Simulation summary

We ran MS1 on CaPbTe2 (R-3m) and found that its orientationally averaged effective hole mass (harmonic average) is 0.295 m₀. We ran mBEEF on monoclinic ordered Sr$_{0.5}$Ca$_{0.5}$AlSiO$_4$F (C2) and found that its orientationally averaged effective hole mass (harmonic average) is 3.236 m₀. We ran r²SCAN+SOC on Cu2BeSiS3Se (Cm) and found that its orientationally averaged effective hole mass (harmonic average) is 0.595 m₀. We ran PBEsol on Pb2Mg2SeSTe2 (Pm) and found that its orientationally averaged effective hole mass (harmonic average) is 0.309 m₀, its G$_{Hill}$ is 23.78 GPa, its VRH Young's modulus is 61.29 GPa, its ν (Hill average) is 0.288 and its polycrystalline longitudinal sound velocity is 3.497 km/s. We ran N12 on monoclinic scandium indium yttrium nitride (Sc$_2$InYN$_4$) (P2/m) and found that its orientationally averaged effective hole mass (harmonic average) is 0.423 m₀, its G$_{Hill}$ is 122.5 GPa, its VRH Young's modulus is 302.4 GPa, its ν (Hill average) is 0.234 and its polycrystalline longitudinal sound velocity is 7.689 km/s. We ran r2SCAN on orthorhombic sodium titanium selenide (Na$_2$TiSe$_3$) (Imm2) (remark: doubtful) and found that its orientationally averaged effective hole mass (harmonic average) is 1.097 m₀. When K2NaP (F-43m) is calculated with mTASK, the orientationally averaged effective hole mass (harmonic average) is 1.351 m₀. We ran TM on tetragonal SnBiO$_2$I (I4mm) (remark: doubtful) and found that its orientationally averaged effective hole mass (harmonic average) is 1.248 m₀.